Q: What does SevenNet-0 (machine-learned potential) give for CrPd3Pt12 [P4/mmm, tetragonal]?
A: The formation energy is -0.11 eV per atom.

Task: estimate the SevenNet-0 (machine-learned potential) result for Sr4Ti4O11 [Pmm2].
Answer: formation energy -3.07 eV per atom

Task: estimate the AM05 result for BiCoZr3 [P2_1/m, monoclinic] (remark: doubtful: it includes the strain energy of another functional's geometry).
Answer: formation energy -0.36 eV per atom

Q: What does rVV10 give for PtSe8SnV2 [C2/m, monoclinic]?
A: The formation energy is -0.41 eV per atom.

Task: estimate the PBEsol result for AlPd3 [I4/mcm, tetragonal].
Answer: formation energy -0.65 eV per atom

Task: estimate the TM result for Cl6CsInPb [P312, trigonal] (remark: doubtful: it includes the strain energy of another functional's geometry).
Answer: formation energy -1.46 eV per atom

Task: estimate the PBEsol result for Hf2WCr3 [R-3m].
Answer: formation energy -0.10 eV per atom

Q: What does HSE06 give for Al5Cu [P4/mmm, tetragonal] (remark: doubtful: it includes the strain energy of another functional's geometry)?
A: The formation energy is -0.05 eV per atom.

Q: What does HSE06 give for O2V [I4/m, tetragonal] (remark: doubtful: it includes the strain energy of another functional's geometry)?
A: The formation energy is -2.50 eV per atom.
Measurements on O2V (α) find a formation enthalpy of -714.1 kJ/mol, or -2.467 eV/atom (298 K).

Task: estimate the PBEsol result for BIr2Zn2 [P4/mbm, tetragonal].
Answer: formation energy -0.23 eV per atom

Task: estimate the HSE06 result for AlTi5Zn4 [P4/mmm, tetragonal] (remark: doubtful: it includes the strain energy of another functional's geometry).
Answer: formation energy -0.28 eV per atom

Q: What does PET-OMAD-S (machine-learned potential) give for In4GaAs2Sb3 [Imm2]?
A: The formation energy is -0.11 eV per atom.

Q: What does MS1 give for a two-dimensional structure of HfSe8SnTa2 [P2/m, monoclinic] (1-layer) (remark: doubtful: it includes the strain energy of another functional's geometry)?
A: The formation energy is -0.77 eV per atom.

Task: estimate the LDA result for Cu6Pt [R-3, rhombohedral] (remark: doubtful: it includes the strain energy of another functional's geometry).
Answer: formation energy -0.05 eV per atom

Task: estimate the WC result for Pd7Cu4In [P-1] (remark: doubtful: it includes the strain energy of another functional's geometry).
Answer: formation energy -0.16 eV per atom

Q: What does PBEsol give for BaCuSe3Sn [P2_1/m, monoclinic]?
A: The formation energy is -0.88 eV per atom.

Q: What does PET-MAD-S 1.6 (machine-learned potential) give for AlRu4Ti5 [P4/mmm, tetragonal]?
A: The formation energy is -0.73 eV per atom.

Task: estimate the r2SCAN+D3(BJ) result for Pt4S3Se7V [Cm, monoclinic].
Answer: formation energy -0.51 eV per atom

Task: estimate the r2SCAN+rVV10 result for F6Li2Nb [P-31m, trigonal] (remark: doubtful: it includes the strain energy of another functional's geometry).
Answer: formation energy -3.23 eV per atom

Q: What does r2SCAN give for CoFe4Mn2 [R3m, rhombohedral]?
A: The formation energy is 0.11 eV per atom.

Task: estimate the r2SCAN+rVV10 result for NbNi2Ta [Imma, orthorhombic].
Answer: formation energy -0.19 eV per atom

Task: estimate the HSE06 result for C6Ge2SiSn3 [P1, triclinic] (remark: doubtful: it includes the strain energy of another functional's geometry).
Answer: formation energy 0.80 eV per atom

Q: What does optB88-vdW give for Al2MoTa3W2 [I4mm, tetragonal]?
A: The formation energy is -0.06 eV per atom.

Q: What does PBEsol give for Ba2LaRuS6 [Fm-3m, cubic] (remark: not the ground state)?
A: The formation energy is -1.35 eV per atom.

Task: estimate the r2SCAN result for AlAu4Ba2Ge3 [P-4m2, tetragonal].
Answer: formation energy -0.56 eV per atom

Q: What does r2SCAN give for wurtz-stannite Cu2S4SiZn?
A: The formation energy is -0.69 eV per atom.

Q: What does r2SCAN give for F2KNO [Pnma, orthorhombic]?
A: The formation energy is -1.45 eV per atom.

Task: estimate the PET-OMAD-S (machine-learned potential) result for Br2Cl2CuInTl [Cmcm, orthorhombic].
Answer: formation energy -0.71 eV per atom

Q: What does PBEsol give for SrFe2NAs [Cmcm]?
A: The formation energy is -0.60 eV per atom.

Task: estimate the PET-OMat-S (machine-learned potential) result for Co2Nb3Si4Ta [C2, monoclinic].
Answer: formation energy -0.69 eV per atom

Q: What does SG4 give for InBiS2 [P21/m] (remark: doubtful: it includes the strain energy of another functional's geometry)?
A: The formation energy is -0.39 eV per atom.

Task: estimate the r2SCAN result for Br12Ir2K3Na2Rb [Cm, monoclinic] (remark: doubtful: it includes the strain energy of another functional's geometry).
Answer: formation energy -1.42 eV per atom